First-principles data

Compound & Symmetry & Functional & Result & experiment \\
\hline
CuGaTeS & Cc & HSE06 & Young's modulus (Y) 80.9 GPa; shear modulus μ 31 GPa; bulk modulus of elasticity 63 GPa & - \\
copper metavanadate (CuV$_2$O$_6$) & P$\bar{1}$ & r2SCAN+U & Young's modulus (Y) 74 GPa & - \\
Cu$_3$AsS$_4$ & Pmn2$_1$ & HSE06 & Young's modulus (Y) 88.1 GPa; shear modulus μ 34 GPa; bulk modulus of elasticity 73 GPa; universal elastic anisotropy index A^U 0.26 & Cu3AsS4 (phase not stated): Young's modulus 132 GPa (298 K), shear modulus 47.5 GPa (298 K, ultrasound) \\
CdZnGe$_2$As$_4$ & I$\bar{4}$ & HSE06 & Young's modulus (Y) 94 GPa; shear modulus μ 37 GPa; bulk modulus of elasticity 65 GPa; universal elastic anisotropy index A^U 0.55 & - \\
Zn$_5$TeSe$_4$ & I$\bar{4}$ & HSE06 & Young's modulus (Y) 72.4 GPa; shear modulus μ 28 GPa; bulk modulus of elasticity 59 GPa & - \\
CuHg$_2$GaS$_4$ & I$\bar{4}$2m & HSE06 & Young's modulus (Y) 65.9 GPa; shear modulus μ 25 GPa; bulk modulus of elasticity 67 GPa & - \\
Ag$_2$HgSiSe$_4$ & Pmn2$_1$ & HSE06 & Young's modulus (Y) 42.1 GPa; shear modulus μ 16 GPa; bulk modulus of elasticity 48 GPa; universal elastic anisotropy index A^U 0.31 & - \\
roquesite (copper indium sulfide) & - & HSE06 & Young's modulus (Y) 72 GPa; shear modulus μ 27 GPa; bulk modulus of elasticity 68 GPa & bulk modulus 71.1 GPa (chalcopyrite) \\
stannite CuZn2GaSe4 & I-42m & HSE06 & Young's modulus (Y) 77.6 GPa; shear modulus μ 30 GPa; bulk modulus of elasticity 63 GPa & - \\